Calculated properties

DFT (r2SCAN) gives Co1 Cu3 Ti4 (space group #107) (ε_biax = +0.8% in the (001) plane) a N(E) within ~0.2 eV of E_F of 0.826 states/eV per atom, an energy difference ΔE with respect to the unstrained lattice of 0.918 meV atom⁻¹ and an average in-plane stress (tensile positive) of 1.208 GPa.
SevenNet-l3i5 (machine-learned potential) predicts that Cd3 Dy1 (space group #139) (uniaxial strain ε = +2.4% along [110]) has a V/N of 23.3 Å3/atom.
r2SCAN+D3(BJ) gives beta-O (space group #166) (+2% (0001) biaxial strain, out-of-plane dimension fixed) a highest spin moment of any atom of 0.661 μB, an energy difference ΔE with respect to the unstrained lattice of 0.358 meV atom⁻¹ and an average in-plane stress (tensile positive) of 0.145 GPa.
DFT (PBEsol) gives Co1 Hf6 Se2 (space group #189) a V/N of 18.2 Å3/atom.
HSE06+BSE predicts that Cl6 Fr2 In1 K1 (space group #225) has a binding energy E_b of the lowest-energy direct exciton of 1.316 eV, a lowest bright exciton energy of 4.181 eV, an onset energy of strong light absorption (abs. coeff. 10/μm) of 4.040 eV, a reflectivity R(λ = 589 nm) of 8.029 % and a refractive index at 589 nm of 1.791.
hybrid DFT (HSE06) predicts that Co4 Fe2 Mn1 Pt2 (space group #156) has a total magnetic moment per atom of 2.05 μB/atom.
hybrid DFT (HSE06) gives S1 Se4 Sn7 Te2 (space group #166) (lattice parameters set to Pb7SSe4Te2 values) a calculated minimum vertical band gap of 0.188 eV.
hybrid DFT (HSE06) gives AsNi2GaO6 (space group R3) (on the lattice of SbNi2GaO6) a total magnetic moment per atom of 0.00 μB/atom.
r2SCAN+D3(BJ) gives H4Hg2N2BrCl (space group Pmm2) a unit-cell parameter a of 4.440 Å, a lattice constant b of 6.804 Å, a c of 5.220 Å, a D_calc of 5.777 g/cc and a mean nearest-neighbour distance of 1.509 Å.
HSE06+BSE gives Al1 Cl1 S1 (space group #160) a binding energy E_b of the lowest-energy direct exciton of 0.557 eV, a lowest bright exciton energy of 4.577 eV, an onset energy of strong light absorption (abs. coeff. 10/μm) of 4.475 eV, a reflectivity R(λ = 589 nm) of 12.67 % and a refractive index at 589 nm of 2.105.
HSE06@PBE predicts that Ge1 Hf2 O8 Si1 (space group #115) (ε_biax = +1.5% in the (001) plane) has a calculated minimum vertical band gap of 4.827 eV.
PBEsol+D3 gives Cl1 Li1 O2 (space group #138) (remark: doubtful: it relaxed to a cell whose proportions differ from the given one's by over 8%) a C11 of 35.07 GPa, a C12 of 25.19 GPa, a C13 of 22.58 GPa, a C33 of 29.46 GPa and a C44 of -1.00 GPa.